r2SCAN+rVV10 run on Cs3Ag2CaCl9 (P-3m1) finished: interband ε2 (0.5 eV) = 20, interband ε2 (0.75 eV) = 5.3, interband ε2 (1 eV) = 11, interband ε2 (1.25 eV) = 4.9, interband ε2 (1.5 eV) = 1.5, interband ε2 (2 eV) = 2.5
r²SCAN run on rhombohedral Zr2GeTe (R3m) finished: interband ε2 (0.5 eV) = 66, interband ε2 (0.75 eV) = 46, interband ε2 (1 eV) = 30, interband ε2 (1.25 eV) = 21, interband ε2 (1.5 eV) = 19, interband ε2 (2 eV) = 17
r²SCAN run on tetragonal CdCs2F5 (P4/mmm) finished: interband ε2 (3 eV) = 0.00, interband ε2 (5 eV) = 0.00
r²SCAN run on cubic AlPdRhMg (F-43m) finished: interband ε2 (3 eV) = 9.2, interband ε2 (5 eV) = 6.9